First-principles data

1. reaction of adsorbed AlH3Cl with adsorbed MoO2Cl to form adsorbed MoHO2Cl and AlH2Cl on Mo(110): rev-vdW-DF2 (remark: this method missed its lab check; a bond is so stretched that an adsorbate may be little more than its pieces; the barrier may be far too high, as the path may not begin at the reactant's lowest pose; the path may not begin at the reactant's pose; only an estimate, as no saddle converged) transition-state energy relative to the separately adsorbed reactants 1.09 eV
2. step in which adsorbed C2H5 and adsorbed O react to give adsorbed C2H4 and adsorbed OH on Ru(10-15): RPBE//rev-vdW-DF2 transition-state energy relative to the separately adsorbed reactants 1.30 eV